Q: What does vdW-DF2 give for the (110) surface plane of Hf₂VPt in P4/mmm (6.9 Å film) (remark: doubtful: it includes the strain energy of another functional's geometry)?
A: The surface energy per unit area is 1.61 J/m2.

Task: estimate the PBEsol+DMFT result for the (001) surface plane of LiVSi₂O₆ in C2/c (4.9 Å film).
Answer: computed VBM–CBM gap 1.54 eV

Q: What does DFT (PBEsol) give for Ti4NiGaN2 in P-6m2?
A: The lowest ω_opt(Γ) (< 0 if imaginary) is 85.02 1/cm.

Task: estimate the r2SCAN meta-GGA result for AuCu₂NiSn₂ in C2/m.
Answer: minimum interatomic distance 2.479 Å